Within r2SCAN, Ag$_{2}$BeO$_{4}$Sn in I$\bar{4}$, tetragonal is found to have an average volume per atom of 12.9 A^3/atom.